First-principles data

Formula  Case  Functional  Remark  Quadrupole coupling C_Q of ¹⁷O [MHz]
amorphous form of InGaZnO4  O atom (bonded to 1 Ga and 2 Zn; 2.85 Å from the defect) at an O vacancy holding one H (charge +1; as H on metal; the missing O was bonded to 2 Ga and 1 Zn; nearest metals Ga at 1.8 Å, Zn at 2.0 Å, Ga at 2.8 Å, In at 2.9 Å and In at 3.4 Å)  HSE06 on r2SCAN geometries  such values missed their lab check; a learned potential made the glass; includes a lasting rearrangement of the glass; the sign means little, as η is near 1  -3.27